{"formula": "the gas-phase dissociative electron attachment e⁻ + MoF4Cl → MoF4 + Cl⁻", "xc": "CCSD(T)//ωB97X-D3(BJ)", "remark": "not checked against measurements; some of this molecule's thresholds have a large triples correction", "thermochemical threshold energy at 0 K [eV]": -0.88}
{"formula": "dissociative electron attachment to gas-phase Ir(CO)3(NO) producing Ir(CO)2(NO)⁻ and CO", "xc": "r²SCAN-D4//ωB97X-D3(BJ)", "remark": "not checked against measurements", "thermochemical threshold energy at 0 K [eV]": -0.73}
{"formula": "electron-impact fragmentation of C2F5Cl gas into the positive ion CF2Cl⁺ and the negative ion CF3⁻", "case": "parent molecule: chloropentafluoroethane", "xc": "ωB97M-V//ωB97X-D3(BJ)", "remark": "not checked against measurements", "thermochemical threshold energy at 0 K [eV]": 10.57}
{"formula": "the gas-phase dissociative electron attachment e⁻ + SiCpH2 → SiCpH + H⁻", "xc": "CCSD(T)//ωB97X-D3(BJ)", "remark": "not checked against measurements", "thermochemical threshold energy at 0 K [eV]": 1.49}
{"formula": "gas-phase dissociative ionization e⁻ + InH3(NCMe) → InH3 + MeCN⁺ + 2 e⁻", "case": "NCMe: acetonitrile", "xc": "ωB97M-V//ωB97X-D3(BJ)", "remark": "not checked against measurements", "thermochemical threshold energy at 0 K [eV]": 12.39}
{"formula": "loss of neutral SH on electron ionization of gas-phase V(SH) to leave V⁺ and 2 free electrons", "xc": "B2GP-PLYP-D3(BJ)//ωB97X-D3(BJ)", "remark": "not checked against measurements", "thermochemical threshold energy at 0 K [eV]": 9.66}
{"formula": "the gas-phase dissociative ionization e⁻ + GeH2(NMe2) → GeH2⁺ (as loosely held pieces) + NMe2 + 2 e⁻", "xc": "r²SCAN-D4//ωB97X-D3(BJ)", "remark": "not checked against measurements", "thermochemical threshold energy at 0 K [eV]": 11.06}
{"formula": "the gas-phase ion-pair formation e⁻ + Rh(O)H2 → Rh(O)H⁺ + H⁻ + e⁻", "xc": "B2GP-PLYP-D3(BJ)//ωB97X-D3(BJ)", "remark": "not checked against measurements", "thermochemical threshold energy at 0 K [eV]": 11.08}